r2SCAN+U predicts that the bismuth cobalt manganese oxide Bi2CoMnO6 (R3) has a D_calc of 8.66 g/cc and a signed distance to the hull of all other phases (positive above) of 20 meV per atom.